First-principles data

Q: What does PBE0@PBE give for NaSH (R3m)?
A: The theoretical band gap is 5.17 eV.

Task: estimate the r²SCAN result for NbV2WSi8 (Pmmm).
Answer: theoretical band gap 0.00 eV

Q: What does GW (G0W0@LDA) give for HfNF (F-43m) (uniaxial strain ε = -3.6% along [111]) (remark: doubtful: the step to a band edge, which was taken from another method's bands, may not hold here)?
A: The theoretical band gap is 5.49 eV.

Task: estimate the PBE result for Ag3Sn (Pmmn) (on the lattice of Cu3Sn).
Answer: theoretical band gap 0.00 eV

Q: What does PBEsol give for Ce2CuS4 (I4/mmm) (at the lattice parameters of Gd2CuS4)?
A: The theoretical band gap is 0.00 eV.

Task: estimate the PBEsol result for ordered Mg0.75Cd0.25O (Cm) (at p = 6 GPa).
Answer: theoretical band gap 1.42 eV

Task: estimate the LDA result for ordered Ga0.5Al0.5Sb (Cm).
Answer: theoretical band gap 0.00 eV

Q: What does LDA give for a sheet of MoSe2 (on the lattice of MoS2)?
A: The theoretical band gap is 1.37 eV.